Calculated properties

[r²SCAN+rVV10] ordered Zr0.75Ti0.25S2 (R-3m, #166), evaluated at temperature T = 300 K: frequency below which heat is carried (50%) = 40 cm-1, frequency below which heat is carried (90%) = 125 cm-1
[r²SCAN + SOC] AuI (gold monoiodide) (P42/ncm, #138), holes: highest power factor over relaxation time (with a coefficient of at least 100 microvolt per K, 300 K) = 3.0 ×10¹⁰ W/(m K² s), highest power factor over relaxation time (with a coefficient of at least 100 microvolt per K, 600 K) = 19 ×10¹⁰ W/(m K² s)
[r²SCAN + SOC] Li2TaO3 (C2/m, #12), electrons (remark: The undoped crystal's own electrons and holes change the coefficient by 10 μV/K or more up to 10¹⁸ per cm³ at 600 K and up to 10²⁰ at 900 K, and the second set's often at heavier doping and lower temperature too. Those values hang on the gap, and on giving electrons and holes the same relaxation time. r2SCAN usually makes a gap too narrow. HSE06 gives these bands a gap of 1.46 eV): Seebeck coefficient at 600 K (doping 1e+18 per cm³) = -454 μV/K, Seebeck coefficient at 600 K (doping 1e+19 per cm³) = -522 μV/K, Seebeck coefficient at 600 K (doping 1e+20 per cm³) = -330 μV/K, Seebeck coefficient at 600 K (doping 1e+21 per cm³) = -141 μV/K
[r2SCAN meta-GGA] YCuW2O8 (P2/c), at 300 K: frequency below which heat is carried (50%) = 51 cm-1, frequency below which heat is carried (90%) = 338 cm-1
[r2SCAN meta-GGA] BaTiTeO6 (P312): largest shear thickness coupling k2 = 0.1 %, largest clamped film e31f = 0.12 C/m², largest harvesting figure = 0.12 GPa
[r2SCAN meta-GGA] BiGaO3 (Cm, #8): strongest Raman line = 89 cm-1, strongest Raman line percent of area = 34, strongest Raman line efficiency = 610 ×10⁻⁹ per cm per sr, total Raman efficiency = 1800 ×10⁻⁹ per cm per sr, mean electronic permittivity = 5.07
[r2SCAN meta-GGA] BaAl4S7 (Pmn21, #31): mean phonon frequency (Ba) = 50 cm-1, mean phonon frequency (Al) = 335 cm-1, mean phonon frequency (S) = 250 cm-1
[r2SCAN meta-GGA] ZnP2S6 (C2/c, #15), evaluated at temperature T = 300 K: lattice thermal conductivity within one 100 nm grain (a) = 1.7 W/(m K), lattice thermal conductivity within one 100 nm grain (b) = 1.6 W/(m K), lattice thermal conductivity within one 100 nm grain (c) = 2.0 W/(m K)